First-principles data

## cubic AlLaO<sub>3</sub> (Pm-3m)
HSE06 results
computed E<sub>g</sub>: 4.91 eV
expt.: AlLaO3 (perovskite, R-3c): band gap 5.6 eV

## ordered RbCl<sub>0.8</sub>I<sub>0.2</sub> (P4/mmm)
PBE results
remark: without LO-TO splitting
highest optical phonon frequency at Γ: 154 cm-1

## Pb3Hg3STe5 (Pmmm)
WC results
remark: doubtful
mean density of states in a window of roughly ±0.4 eV centred on E<sub>F</sub>: 0.287 states/eV per atom

## SnHf<sub>2</sub>Ca<sub>2</sub>Cl<sub>5</sub> (Immm)
SCAN results
mean density of states in a window of roughly ±0.2 eV centred on E<sub>F</sub>: 0.283 states/eV per atom

## hcp Cu (P6<sub>3</sub>/mmc), +3% strain applied along the [11-20] axis
EAM (force field) results
lowest optical-branch frequency at the BZ center (negative for an imaginary mode): 99.66 cm-1

## Al<sub>4</sub>LuCaGe<sub>4</sub> (P2/m)
r2SCAN results
mean density of states in a window of roughly ±0.2 eV centred on E<sub>F</sub>: 0.188 states/eV per atom

## SnSc<sub>3</sub>N (Pm-3m)
PET-OMat-S (machine-learned potential) results
G<sub>Hill</sub>: 66.79 GPa
Hill Young's modulus E<sub>H</sub>: 164.8 GPa
single-crystal elastic constant C11: 196.0 GPa
single-crystal elastic constant C12: 56.69 GPa
single-crystal elastic constant C44: 64.95 GPa
isotropic Poisson ratio (VRH): 0.234

## CuPd<sub>8</sub>Nb<sub>2</sub>Gd (I4/mmm)
PBE+U results
enthalpy of formation: -0.45 eV per atom

## Ru<sub>3</sub>CaSr<sub>2</sub>O<sub>9</sub> (Cmmm)
PBEsol results
magnetic moment per atom: 0.26 Bohr magnetons per atom

## AlIn<sub>2</sub>PSb<sub>2</sub> (Imm2)
r²SCAN+rVV10 results
orientationally averaged effective hole mass (harmonic average): 0.114 m₀

## ZnSiN<sub>2</sub> (P2<sub>1</sub>/c), at 5 gigapascals
LDA results
V/N: 10.3 Å^3/atom

## Mg6AuAg (P4/mmm)
EAM (force field) results
single-crystal elastic constant C44: 32.98 GPa

## Al<sub>2</sub>BiLaO<sub>6</sub> (I-42m)
PBE results
m<sub>e</sub>*: 0.31 m₀

## Cs4SnPI3 (P-6m2)
PBE results
cell parameter a: 11.03 angstrom
lattice constant c: 4.998 angstrom
mass per unit volume: 3.351 g/cm^3
mean distance to the closest neighbouring atom: 3.495 angstrom
minimum first-shell coordination distance d<sub>min</sub> of Cs: 3.547 angstrom
largest Cs–ligand distance in the first coordination shell: 4.339 angstrom

## Mg2Cd2TeSe3 (R3m), on the lattice of Mg2Zn2TeSe3
PBE0 results
computed E<sub>g</sub>: 2.73 eV

## RuSi<sub>2</sub> (Fm-3m)
RPBE results
mean density of states in a window of roughly ±0.2 eV centred on E<sub>F</sub>: 0.789 states/eV per atom
mean carrier speed at the Fermi energy: 5.363 10⁵ m/s